DFT results

## Si(110) covered with hydrogen except at the reacting site, band of the rock of GeH3 bonded to Si (mixed with the motion of the slab's own bonds; 2 modes per cell) at the reacting site before the step GeH3* → GeH* + H2(g) (at two bonded surface atoms (Si-GeH3 and Si-H)), 1.3 nm² supercell
r²SCAN+rVV10 results
intensity-weighted centroid of the harmonic frequencies: 481 cm-1
harmonic vibrational frequency upon H-to-D isotopic substitution: 396 cm-1

## indium monophosphide, Ar in an interstitial position (Ar$_{\mathrm{i}}$)
r²SCAN+rVV10 with HSE06 band edges results
remark: a lower state may be missing
only stable charge state: 0.00 e

## iridium in Fm-3m, Os substitutional (Os$_{\mathrm{Ir}}$)
r2SCAN meta-GGA results
Ω$_{rel}$ (supercell size: 216 sites): -0.2 Å^3
minimum interatomic distance between the defect atom and Ir: 2.70 Å
Bader charge on the Os point-defect atom: 0.35 e

## Y-Ta co-doped m-HfO$_{2}$ (P21/c), 6.25 cat% Y and 6.25 cat% Ta, zero pressure, one Hf$_{28}$Y$_{2}$Ta$_{2}$O$_{64}$ SQS
DFT (PBEsol) results
remark: not checked against measurements
shortest cell edge in the pseudocubic setting: 5.108 Å
intermediate pseudocubic lattice parameter: 5.184 Å
longest pseudocubic lattice constant: 5.279 Å

## aqueous conversion of [Ti(C5H7O2)(OH)3(H2O)] (distorted octahedral, singlet, ligand bound by 2 carbonyl O) to [Ti(C5H7O2)(OH)3] (trigonal bipyramidal, singlet, ligand bound by 2 carbonyl O), balanced by liquid water; ligand, in any protonation state: acetylacetonate
LC-ωPBE-D3(BJ)/SMD//B3LYP-D4 with no outer waters results
remark: not checked against measurements
ΔG° at 25 °C: 1.4 kJ/mol

## the gas-phase dissociation RuOCl3⁻ → RuCl3⁻ + O
ωB97M-V//ωB97X-D3(BJ) results
remark: not checked against measurements; unsure, as CCSD(T) disagrees
energy change on dissociation at 0 K: 4.11 eV

## ruthenium–silver neutral-atom pair in isolation, most stable electronic state found, plus sign indicates excess positive charge on the Ag side
scalar-relativistic r²SCAN results
electric dipole moment μ(r = 0.35 Å): -0.95 D
electric dipole moment μ(r = 0.4 Å): -1.30 D
electric dipole moment μ(r = 0.45 Å): -1.81 D
electric dipole moment μ(r = 0.5 Å): -2.02 D
electric dipole moment μ(r = 0.6 Å): -2.39 D
electric dipole moment μ(r = 0.7 Å): -1.04 D

## nickel monoaluminide in Pm-3m, unsupported nanowire of diameter 0.61 nm with its axis along [110], made, Al$_{5}$Ni$_{5}$ per period, 10 atoms in total
r2SCAN meta-GGA results
remark: magnetic here, unlike the bulk, perhaps spuriously
average bond length change upon relaxation from the ideal cut: -2.8 %
maximum wire width measured from nucleus to nucleus: 4.7 Å

## reaction MoHCp2* → MoH(Cp)* + (Cp)* on Mo(111)
optB88-vdW//rev-vdW-DF2 results
remark: this method puts whole depositions too far uphill
reaction energy relative to isolated adsorbed species, without coadsorbate interactions: -0.66 eV

## amorphous In-Zn oxide (In:Zn = 1:5), In atom (with a share of the trapped electrons; neighbours O at 2.10, 2.14, 2.17 and 2.18 Å; nearest metal Zn at 2.79 Å; 4.47 Å from the defect) at interstitial H (charge -1; as a hydroxyl; nearest metals Zn at 2.3 Å, Zn at 2.3 Å, In at 2.5 Å, Zn at 2.6 Å and Zn at 2.6 Å)
r2SCAN meta-GGA results
remark: such values missed their lab check, which had only other elements; a learned potential made the glass; it may ionize in a larger cell; metals trap two of the electrons, and in HSE06 such forms are almost never as stable as charge +1; includes a lasting rearrangement of the glass; the sign means little, as η is near 1
C_Q(¹¹⁵In): 115 MHz
η (EFG): 0.74

## hydroxyl-terminated α-Al$_{2}$O$_{3}$(0001) (15.3 μ-OH/nm²), band of the bend of CH bonded to two C (the 6th highest in wavenumber of 7 such; one mode per cell) at the reacting site after the step O-H* + Hf(MeCp)2Me(OMe) → O-Hf(MeCp)2(OMe)* + CH4, 1.4 nm² supercell
DFT (PBEsol) results
remark: not checked against measurements; the product may have lower forms; rough, from few k-points
total in-plane IR intensity per cell (both components added): 30 km/mol

## the aqueous cleavage of the Mo-O bond of MoO2(OH)-OMoO2OH (a cluster model of MoO3) by two HF, 3 further explicit waters, etchant at 1 mol/L, its parts already together, an alternative to the lowest path found, a path on which the metal first binds the new group
r²SCAN-D4/SMD//B3LYP-D4 results
remark: this method missed its lab check; the metal has fewer neighbors than in many solids, so may react far more easily than its film; the metal may hold too few waters; ωB97M-V's barriers on metals are below measured ones; forms with a further bridge, which can be much lower, were left out
activation free energy at 25 °C (largest rise from the reactants or any earlier minimum): 26.7 kJ/mol

## beta-trisilicon tetranitride in P6$_{3}$/m, vanadium substitutional on Si
G₀W₀@r²SCAN + r²SCAN relaxation energies results
remark: less sure for a partly filled d or f shell; the host's gap may be too narrow; not converged with the cell's size; not checked against measurements
trap level E$_{t}$ − E$_{v}$ (+/0): 1.76 eV

## a-InGaZnO$_{4}$ model prepared by cooling at 270 K/ps, O atom (bonded to 1 Ga and 2 Zn; 3.28 Å from the defect) at an O vacancy holding one H (charge +1; as H on metal; the missing O was bonded to 1 In and 3 Zn; nearest metals Zn at 1.9 Å, Zn at 1.9 Å, Zn at 2.3 Å, In at 2.4 Å and Ga at 3.6 Å)
HSE06 on r²SCAN geometries results
remark: such values missed their lab check; a learned potential made the glass
¹⁷O quadrupole coupling constant (C_Q): 3.87 MHz

## Ga$_{2}$S$_{3}$ (monolayer, structure type α-In$_{2}$Se$_{3}$), lowest form kept from a search in a 1×1 cell, on the polar form's lattice, space group P3m1
r²SCAN+rVV10 results
remark: not checked against measurements; only roughly relaxed, and may have returned to the polar or another known form
energy relative to the polar form: 0 meV per 5-atom cell
magnitude of the electrostatic potential step across it: 1.590 V
height difference h between the uppermost and lowermost atomic planes: 5.91 Å

## zinc monoxide, Cu-vacancy pair (Cu$_{\mathrm{Zn}}$–V$_{\mathrm{Zn}}$), charge -1, spin 1, about Cs symmetry, nucleus: Zn with 4 O at 1.95 to 2.02 Å, 3.26 Å from the atom with the most spin, mean of 2 alike
r²SCAN on HSE06 geometries results
remark: the isotropic part lacks core polarization
isotropic hyperfine coupling constant of ⁶⁷Zn: -2.82 MHz
⁶⁷Zn dipolar hyperfine coupling T (A∥ = a$_{iso}$ + 2T): 0.39 MHz

## 2H-moly disulfide, H in an interstitial position (H$_{\mathrm{i}}$), 2H polytype, at the measured lattice, charge 0, Cs symmetry, local vibrational mode: the 2nd highest of 3, a bend or wag of H across its bond to S
r2SCAN meta-GGA results
mode kinetic energy fraction on the defect H: 0.94
modal KE fraction (S neighbour, 1.40 Å from defect H): 0.05
angle of the mode eigenvector to the crystallographic c axis at the defect's hydrogen atom: 44 °

## Ga-Ta co-doped m-Hf$_{0.5}$Zr$_{0.5}$O$_{2}$ (P21/c), 12.5 cat% Ga and 12.5 cat% Ta, zero pressure, one Hf$_{12}$Zr$_{12}$Ga$_{4}$Ta$_{4}$O$_{64}$ SQS
r²SCAN+rVV10 results
mean strain-clamped static permittivity, electronic plus ionic: 19.7
smallest principal component of the clamped static dielectric tensor: 16.5
intermediate principal component of the static permittivity tensor (clamped): 20.4
largest principal low-frequency dielectric constant, clamped (fixed strain): 22.2

## Rh in Fm-3m, Cd on Rh's site
DFT (PBEsol) results
remark: this method missed its lab check
ΔE^f (hydrostatic, ΔV/V$_{0}$ = -1.5%): 126 meV
ΔE^f (hydrostatic, ΔV/V$_{0}$ = +1.5%): -125 meV
ΔE$_{f}$ at -2% biaxial strain in the (111) plane: 237 meV
ΔE$_{f}$ at +2% biaxial strain in the (111) plane: -255 meV
change in defect formation energy at -1% strain under uniaxial stress along [100]: 30 meV
change in defect formation energy at +1% strain under uniaxial stress along [100]: -34 meV

## fluorinated β-Ga$_{2}$O$_{3}$(010) with 11.6 F/nm², top Ga atom (originally bonded to 3 F and 2 O) carrying 1 TMEDA (TMEDA = tetramethylethylenediamine), surface unit cell of 1.37 nm²
r²SCAN+rVV10 results
remark: the surface is metastable, as it has a lower form
net Bader charge on the Ga atom: 2.03 e
total Bader charge of the ligands: 0.41 e
outward displacement of the Ga atom: 0.23 Å
shortest Ga–surface bond length: 1.87 Å
number of surface bonds retained by the Ga atom: 5

## unsupported (-101) nanosheet comprising 8 cationic layers of m-ZrO$_{2}$ (P21/c), pristine surfaces, ε$_{biaxial}$ = -1.5%
r²SCAN+rVV10 results
remark: this method missed its lab check
(d_1,2 − d$_{bulk}$)/d$_{bulk}$ for cation planes numbered from the surface (mean over both sides of the slab): -6.5 %
(d_2,3 − d$_{bulk}$)/d$_{bulk}$ for cation planes numbered from the surface (mean over both sides of the slab): 1.7 %
(d_3,4 − d$_{bulk}$)/d$_{bulk}$ for cation planes numbered from the surface (mean over both sides of the slab): 1.6 %
(d_4,5 − d$_{bulk}$)/d$_{bulk}$ for cation planes numbered from the surface (mean over both sides of the slab): -0.2 %

## dissociative electron capture by gaseous SbClBr$_{2}$ to give SbBr$_{2}$ + Cl⁻
r²SCAN-D4//ωB97X-D3(BJ) results
remark: not checked against measurements
thermochemical reaction threshold ΔE(0 K): -0.26 eV

## gas-phase reaction InBr3(PMe3) → InBr3 + PMe3
a collision-limit estimate on CCSD(T)//PBE0-D3(BJ) results
remark: not checked against measurements
log₁₀ of the upper-bound high-pressure-limit rate coefficient in s⁻¹ at 200 °C: 3.1
log₁₀ of the upper-bound high-pressure-limit rate coefficient in s⁻¹ at 300 °C: 5.7
log₁₀ of the upper-bound high-pressure-limit rate coefficient in s⁻¹ at 400 °C: 7.6

## gas-phase dissociative ionization e⁻ + GaMe(CF3) → GaMe⁺ + CF3 + 2 e⁻
r²SCAN-D4//ωB97X-D3(BJ) results
remark: not checked against measurements
thermochemical reaction threshold ΔE(0 K): 9.18 eV